Simulation summary

Within B3LYP-D3(BJ) saddle energies with OrbMol vibrations in Eyring rates, HF assisted by trifluoroacetic acid at T = 175 °C and P = 3000 Pa (remark: the pressure is the additive's, beside 1,000 Pa of HF) is found to have a helper's share of the nitride's rate of 0.99 and a log10 of the selectivity for nitride of 6.44.